Computed values

Q: What does r2SCAN give for Ni<sub>15</sub>RhGe<sub>4</sub> [P4/mmm] (remark: the magnetic order is undecided)?
A: The total magnetic moment per atom is 0.26 μ_B/atom.